{"compound": "C in place of one Si atom 2.6 Å below the Si-terminated MnP-type RhSi(011) surface", "system": "axes b < a < c", "method": "r2SCAN+rVV10 on rescaled rev-vdW-DF2 geometries", "remark": "the same calculation in rev-vdW-DF2 missed its lab check on pure metals", "substitution energy (C taken from gaseous CH4 minus 2 H2, Si returned to solid Si) [eV]": 4.90, "segregation energy (from the like site 4.2 Å deep, negative if this site is favored) [eV]": -0.38}
{"compound": "single Pt_Si defect 1.9 Å beneath the Si-terminated NbSi2(10-12) surface", "method": "BEEF-vdW on rescaled rev-vdW-DF2 geometries", "remark": "the same calculation in rev-vdW-DF2 missed its lab check on pure metals", "substitution energy (Pt taken from solid Pt, Si returned to solid Si) [eV]": 0.80, "segregation energy (from the like site 4.1 Å deep, negative if this site is favored) [eV]": -0.42}
{"compound": "one Ru atom filling a single Si vacancy in the uppermost plane of the Ni/Si-terminated NiSi (111) facet", "system": "b < a < c setting, Ru relaxes off-site", "method": "r2SCAN+rVV10 on rescaled rev-vdW-DF2 geometries", "remark": "the same calculation in rev-vdW-DF2 missed its lab check on pure metals; a whole plane shifted sideways, so it may depend on the slab's size; metastable, as a structure with a displaced host atom lies lower", "substitution energy (Ru taken from solid Ru, Si returned to solid Si) [eV]": 1.82, "segregation energy (from the like site 4.9 Å deep, negative if this site is favored) [eV]": -0.73}
{"compound": "substitutional W at the Ru site 1.3 Å below the Al-terminated RuAl(100) surface", "method": "BEEF-vdW on rescaled rev-vdW-DF2 geometries", "remark": "the same calculation in rev-vdW-DF2 missed its lab check on pure metals", "substitution energy (W taken from solid W, Ru returned to solid Ru) [eV]": 2.26, "segregation energy (from the like site 4.3 Å deep, negative if this site is favored) [eV]": 0.92}
{"compound": "As_Si in the topmost plane of tetragonal MoSi2(112) (Si termination)", "method": "r2SCAN+rVV10 on rescaled rev-vdW-DF2 geometries", "remark": "the same calculation in rev-vdW-DF2 missed its lab check on pure metals", "substitution energy (As taken from gaseous AsH3 minus 3/2 H2, Si returned to solid Si) [eV]": -1.22, "segregation energy (from the like site 4.4 Å deep, negative if this site is favored) [eV]": -1.26}
{"compound": "Sn_Ru in the outermost atomic layer of Ru(10-10)", "method": "RPBE on rescaled rev-vdW-DF2 geometries", "remark": "the same calculation in rev-vdW-DF2 missed its lab check on pure metals", "substitution energy (Sn taken from solid α-Sn, Ru returned to solid Ru) [eV]": -1.60, "segregation energy (from the like site 4.6 Å deep, negative if this site is favored) [eV]": -2.45}
{"compound": "O in place of one Mo atom 0.6 Å below the Si-terminated Mo3Si(110) surface", "system": "O relaxes off the site", "method": "rev-vdW-DF2", "remark": "this method missed its lab check on pure metals; metastable, as the impurity lies lower away from the site", "substitution energy (O taken from gaseous H2O minus H2, Mo returned to solid Mo) [eV]": 1.79, "segregation energy (from the like site 4.1 Å deep, negative if this site is favored) [eV]": -0.92}
{"compound": "substitutional Ta at the Co site 4.1 Å below the Al/Co-terminated CoAl(110) surface", "method": "r2SCAN+rVV10 on rescaled rev-vdW-DF2 geometries", "remark": "the same calculation in rev-vdW-DF2 missed its lab check on pure metals; the slab may have a lower magnetic state; run without spin, though it may be magnetic", "substitution energy (Ta taken from solid Ta, Co returned to ferromagnetic solid Co) [eV]": 3.13}
{"compound": "Si in place of one Ni atom 4.2 Å below the Al/Ni-terminated NiAl(110) surface", "method": "rev-vdW-DF2", "remark": "this method missed its lab check on pure metals", "substitution energy (Si taken from solid Si, Ni returned to ferromagnetic solid Ni) [eV]": 2.17}
{"compound": "Ge substituting for one Rh atom at a depth of 1.2 Å in Rh(110)", "method": "RPBE on rescaled rev-vdW-DF2 geometries", "remark": "the same calculation in rev-vdW-DF2 missed its lab check on pure metals", "substitution energy (Ge taken from solid Ge, Rh returned to solid Rh) [eV]": -1.15, "segregation energy (from the like site 5.2 Å deep, negative if this site is favored) [eV]": -0.40}
{"compound": "single Ti_Si defect 4.2 Å beneath the Si-terminated TaSi2(10-12) surface", "method": "rev-vdW-DF2", "remark": "this method missed its lab check on pure metals", "substitution energy (Ti taken from solid Ti, Si returned to solid Si) [eV]": 0.92}
{"compound": "Nb in place of one Ti atom 1.8 Å below the Si-terminated C54-TiSi2(111) surface", "system": "axes a < b < c", "method": "rev-vdW-DF2", "remark": "this method missed its lab check on pure metals; the clean surface is partly reconstructed", "substitution energy (Nb taken from solid Nb, Ti returned to solid Ti) [eV]": 0.18}